Compound	Space group	System	Theory	Electronic density of states at the Fermi energy, N(E_F) [states/(eV atom)]
hexagonal Ru	P63/mmc, #194	unsupported (0001) film with a thickness of 1.49 nm, made, 7 monolayers	r²SCAN	0.990